compound & functional & remark & result \\
\hline
CuZn(110) in contact with MgSiN$_2$(010) & r2SCAN+rVV10 & this method failed its lab check & interfacial cleavage energy 1.49 J/m2; W$_{ad}$ (capped at 2γ_metal) 1.49 J/m2; angle of contact 94 degrees \\
F-43m AlAs(110) on P21/c XeF4(10-2) & r2SCAN+rVV10 & - & work of separation (WoS) 6.50 J/m2; shortest nearest-neighbor distance across the interface 1.62 angstrom; potential step due to the interface dipole -3.95 eV \\
cubic TaC(100)/orthorhombic Cu$_3$PSe$_4$(010) junction & r2SCAN+rVV10 & this method failed a lab check: work of separation & work of separation (WoS) 1.12 J/m2 \\
tetragonal Nb$_5$Se$_4$(110)/cubic In$_2$O$_3$(110) junction & r2SCAN+rVV10 & this method failed a lab check: work of separation & work of separation (WoS) 1.24 J/m2 \\